{"compound": "AlAsNa3P", "space_group": "C2/m, #12", "method": "HSEsol", "remark": "doubtful: it includes the strain energy of another functional's geometry", "ΔH_mix relative to Na3AlAs2 (Ibam) and Na3AlP2 (Ibam) [meV per atom]": 1.305}